DFT-HSE06 gives the strontium-strontium pair (SrHf–SrHf) in ferroelectric orthorhombic hafnium oxide (charge 0, spin 1, about C1 symmetry, nucleus: O with 1 O at 2.07 Å, 2 Hf at 2.10 to 2.11 Å and 1 Sr at 2.32 Å, with the most spin) (remark: the electron may be partly the host's own) a smallest-magnitude principal value of the ¹⁷O hyperfine tensor of 19.9 MHz, a ¹⁷O HFC principal value A_ii (second largest in magnitude) of 20.2 MHz, a ¹⁷O HFC principal value A_ii (greatest in magnitude) of -128 MHz and a core-polarization contribution to the ¹⁷O isotropic hyperfine coupling constant of 42.6 MHz.